First-principles data

compound  space group  method  result
Ba3Pd2Zn3  Cmcm  r2SCAN  Pd–Zn nearest-neighbor distance 2.62 Å; Ba–Zn nearest-neighbor distance 3.24 Å
CuCoMnTe3  P21/m  r2SCAN+rVV10  smallest cobalt–cobalt separation d_min 2.51 Å; Co–Te nearest-neighbor distance 2.52 Å; Cu–Te nearest-neighbor distance 2.58 Å; Mn–Te nearest-neighbor distance 2.68 Å
SrCa3Cu  P21/m  r2SCAN  smallest copper–copper separation d_min 2.49 Å; Ca–Cu nearest-neighbor distance 2.93 Å; Sr–Ca nearest-neighbor distance 3.94 Å
Pd4AuTe8  R-3m  r2SCAN+rVV10  Pd–Te nearest-neighbor distance 2.69 Å; Au–Te nearest-neighbor distance 2.85 Å
Sr2Ni15Cu2  R-3m  r2SCAN  smallest copper–copper separation d_min 2.36 Å; smallest nickel–nickel separation d_min 2.36 Å; Sr–Cu nearest-neighbor distance 2.97 Å
CoIrS4  P21/c  r2SCAN  smallest sulfur–sulfur separation d_min 2.14 Å; Co–S nearest-neighbor distance 2.35 Å; Ir–S nearest-neighbor distance 2.36 Å
CsTlSc2S4  P-6m2  r2SCAN  Sc–S nearest-neighbor distance 2.62 Å; Tl–S nearest-neighbor distance 3.20 Å; Cs–S nearest-neighbor distance 3.42 Å
Mn4Ni8Ga3Ge  R-3m  r2SCAN  Mn–Ni nearest-neighbor distance 2.49 Å; Ni–Ga nearest-neighbor distance 2.49 Å; Ni–Ge nearest-neighbor distance 2.49 Å
NaTlTcCl6  P-31c  r2SCAN+rVV10  Tc–Cl nearest-neighbor distance 2.37 Å; Na–Cl nearest-neighbor distance 2.76 Å; Tl–Cl nearest-neighbor distance 3.11 Å
AuVTe4  C2/m  r2SCAN+rVV10  Au–Te nearest-neighbor distance 2.66 Å; V–Te nearest-neighbor distance 2.75 Å
K2BaPb3O8  R3m  r2SCAN  Pb–O nearest-neighbor distance 2.16 Å; Ba–O nearest-neighbor distance 2.48 Å; K–O nearest-neighbor distance 2.51 Å
Zr2Zn  Cmcm  r2SCAN  Zr–Zn nearest-neighbor distance 2.87 Å
TiNi4Ge  C2/m  r2SCAN  Ni–Ge nearest-neighbor distance 2.50 Å; Ti–Ni nearest-neighbor distance 2.50 Å; smallest nickel–nickel separation d_min 2.51 Å
C3H10BaNO9P3  P-1  r2SCAN+rVV10  O–H nearest-neighbor distance 1.01 Å; N–H nearest-neighbor distance 1.03 Å; C–H nearest-neighbor distance 1.09 Å; P–O nearest-neighbor distance 1.49 Å; Ba–O nearest-neighbor distance 2.68 Å
C6H8BrN  Pnma  r2SCAN+rVV10  H–N nearest-neighbor distance 1.05 Å; C–H nearest-neighbor distance 1.08 Å; smallest carbon–carbon separation d_min 1.38 Å; H–Br nearest-neighbor distance 2.10 Å
Cr2FeC2  Cmcm  r2SCAN  Fe–C nearest-neighbor distance 1.95 Å; Cr–C nearest-neighbor distance 1.96 Å